compound & space group & system & functional & E$_{surf}$ [J m-2] \\
\hline
cubic InZnPd$_{2}$(110) surface & Fm$\bar{3}$m & 8.9 Å thick film & MACE-MPA-0 (machine-learned potential) & 0.86 \\
monoclinic Ga$_{4}$Au$_{2}$Sc$_{3}$(001) surface & C2/m & 7.3 Å thick film & PBEsol & 1.21 \\